DFT results

Task: estimate the DFT-HSE06 result for an interstitial Ni atom in gallium antimonide.
Answer: distance between Ni and its nearest neighbor Ga in the +1 charge state 2.57 angstrom and distance between Ni and its nearest neighbor Ga in the 0 charge state 2.49 angstrom